MgCdSnGeO6 (space group R3) was studied in r2SCAN meta-GGA (remark: doubtful: it includes the strain energy of another functional's geometry), where its mixing enthalpy with respect to R3 Cd$_2$SnGeO$_6$ and R3 Mg$_2$SnGeO$_6$ equals 14.37 meV per atom.
Within r2SCAN+D3(BJ)-ATM, P substituting for S (next to 3 Zr) in ZrMoS4 (space group P-6m2) (under -1.6% of biaxial strain in the (0001) plane, 1 in 16) is found to have a density of states N(E) averaged over approximately E$_F$ ± 0.4 eV of 0.194 states/eV per atom.